Computed values

1. o-HfO2 (Pca2_1, No. 29), vacant O site paired with Mg incorporated on the Hf sublattice, charge -1, spin 1/2, on the O site with 3 Hf at a mean 2.10 Å, about C1 symmetry, nucleus: O with 4 Hf at 2.10 to 2.32 Å, 2.2 Å from the atom with the most spin: r2SCAN on HSE06 geometries (remark: the electron may be partly the host's own; in a test radical the isotropic part was over 25% off the all-electron value) isotropic ¹⁷O hyperfine coupling a -20.8 MHz, axial ¹⁷O hyperfine coupling b (A∥ = a + 2b) -5.05 MHz